MnFeGe [Pmmn, no. 59], under biaxial strain of +1.6% in the (001) plane
functional: PBEsol+DMFT
long-time d-shell moment in the paramagnet (maximum over sites): 2.833 Bohr magnetons
max. d-shell μ_inst: 3.163 Bohr magnetons

Au2Pb [Fd-3m], -1.5% biaxial strain in the (001) plane, other dimensions held
functional: LDA
remark: without LO-TO splitting
highest optical phonon frequency at Γ: 231 cm⁻¹

15R-zinc monosulfide [R3m, no. 160], under biaxial strain of +3% in the (0001) plane
functional: PET-MAD-S 1.6 (machine-learned potential)
strain energy: 16.24 meV atom⁻¹
direction-averaged in-plane stress σ_ip (positive for tension): 4.247 GPa

Cu3Ag [I4/mmm, no. 139]
functional: PBEsol+SOC
electronic DOS in a window of about ±0.2 eV centered on the Fermi energy: 0.292 states/eV per atom
mean Fermi velocity ⟨v_F⟩: 10.75 10⁵ m/s

FePt6Pd [Pmm2, no. 25], same cell size and shape as FeCo6Pd
functional: HSE
electronic DOS in a window of about ±0.2 eV centered on the Fermi energy: 0.571 states/eV per atom
spin polarization around the Fermi energy: -20.56 %
maximum site-projected spin moment: 3.331 Bohr magnetons

Cs2K3AuO2Te [P-4m2, no. 115], same cell size and shape as K3Rb2AuO2Te
functional: r2SCAN+D3(BJ)-ATM
remark: doubtful
hole effective mass (harmonic mean over directions): 1.483 mₑ

In2AlN3 [P3m1, no. 156], uniaxial strain ε = +1.5% along [0001]
functional: LDA
atomic volume: 13.6 Å^3/atom

PbSiGe2 [Pmm2, no. 25]
functional: SCAN
remark: doubtful: it includes the strain energy of another functional's geometry
E_form: 0.20 eV atom⁻¹